Computed values

With r2SCAN+rVV10, we obtain for a single copper atom adsorbed on a suspended InSe monolayer a q at EF = E_VBM + Eg/2 of 1 e.

With HSE06, we obtain for monolayer penta-PdS2 (free-standing) containing Cl_S a q at EF = E_VBM + Eg/2 of 0.00 e, a maximum stable charge state of 0.00 e and a minimum stable charge state of -1 e.

Calculations on molybdenum substituting for tungsten next to one hydrogen adatom in free-standing monolayer 2H-WSe2 with rev-vdW-DF2 yield a q at EF = E_VBM + Eg/2 of 0.00 e.

With HSE06, we obtain for N on S's site beside a vacancy of S across the layer in free-standing monolayer 2H-MoS2 a q at EF = E_VBM + Eg/2 of 0.00 e, a maximum stable charge state of 1 e and a minimum stable charge state of -1 e.

Calculations on In on N's site in free-standing monolayer h-BN with HSE06 (remark: a further charge may be stable) yield a q at EF = E_VBM + Eg/2 of 0.00 e, a maximum stable charge state of 1 e and a minimum stable charge state of -1 e.

With rev-vdW-DF2, we obtain for W on Hf's site in free-standing monolayer 1T-HfS2 a q at EF = E_VBM + Eg/2 of 0.00 e.

Calculations on Ta on W's site beside a vacancy of S in free-standing monolayer 2H-WS2 with dielectric-dependent range-separated hybrid r2SCAN (remark: a charge is only barely stable) yield a q at EF = E_VBM + Eg/2 of -1 e, a maximum stable charge state of 1 e and a minimum stable charge state of -1 e.

Calculations on substitutional defect F_Se in an unsupported 1T-SnSe2 sheet one monolayer thick with dielectric-dependent range-separated hybrid r2SCAN yield a q at EF = E_VBM + Eg/2 of 1 e, a maximum stable charge state of 1 e and a minimum stable charge state of -1 e.